First-principles data

* intermetallic Cu3NiAl4 [Im-3m, No. 229]: DFT-LDA (remark: doubtful: it includes the strain energy of another functional's geometry) ΔE_mix vs. Pm-3m NiAl and Pm-3m CuAl -29.07 meV/atom